With WC, we obtain for FeMn [Pm-3m] a net magnetic moment of 1.6 μB/atom. Calculations on CrNiBa2O6 [#123] with r2SCAN meta-GGA yield a net magnetic moment of 0.2 μB/atom.